{"formula": "wurtzite boron phosphide(10-10) surface", "case": "thickness t = 8.3 Å", "xc": "HSE06+D3(BJ)", "ionization potential (IP) [eV]": 5.58}
{"formula": "Nb2TaN3(10-10) surface", "sg": "R32", "case": "thickness t = 8.8 Å", "xc": "PET-MAD-S 1.6 (machine-learned potential)", "surface energy γ [J/m^2]": 3.36}